Calculated properties

Q: What does the study of doping limits (r2SCAN+rVV10, against HSE06's band edges) give for BiSbTe₂S [R3m, No. 160]?
A: The E_CBM − E_pin for n-type doping is -0.03 eV and the lowest Fermi level attainable by p-type doping, referenced to the VBM is -0.21 eV.

Task: estimate the the study of doping limits (r2SCAN, against HSE06's band edges) result for Ag₄HgGe₂S₇ [Cc, No. 9].
Answer: E_CBM − E_pin for n-type doping 0.518 eV and lowest Fermi level attainable by p-type doping, referenced to the VBM 0.48 eV

Q: What does the study of doping limits (r2SCAN, against HSE06's band edges) give for Ba₄VN₄ [P-1, No. 2]?
A: The E_CBM − E_pin for n-type doping is -0.05 eV, the lowest Fermi level attainable by p-type doping, referenced to the VBM is -0.57 eV and the lower of the two doping limits, each measured into the gap from its band edge is -0.57 eV.

Q: What does the study of doping limits (r2SCAN, against HSE06's band edges) give for CuAl2AsSe2 [I-4m2]?
A: The E_CBM − E_pin for n-type doping is 0.76 eV and the lowest Fermi level attainable by p-type doping, referenced to the VBM is 0.13 eV.